Simulation summary

Ar at the bcc Mo Σ19 (116)[1-10] symmetric tilt boundary, one solute atom per 0.61 nm²
functional: r2SCAN
remark: not checked against measurements
E_seg^FS (substitutional site in bulk Mo → as-cleaved surface site, negative = bound): -7.23 eV